DFT results

| crystal | case | functional | remark | interatomic distance between the attacked and leaving silicon atoms [Å] | internuclear distance r between the attacked silicon and the chlorine of the attacking molecule [Å] | interatomic distance between the reacting molecule's Cl and the migrating H [Å] | Si···H distance (leaving atom to transferred atom) [Å] |
|---|---|---|---|---|---|---|---|
| amorphous Si:H at 10 at.% H concentration (cell composition H12Si108) | reaction Si-Si + HCl → Si-Cl + H-Si of one molecule with one Si-Si bond, at one 2.29 Å bond picked as typical, with the attacked Si bonded to 1 H and 3 Si, and the leaving Si to 4 Si at angles of 103°, 113° and 123° to the bond, in the product | r2SCAN+rVV10 | a learned potential made the glass; other bonds change too; the attacked bond doesn't fully break | 2.29 | 2.38 | 3.03 | 1.65 |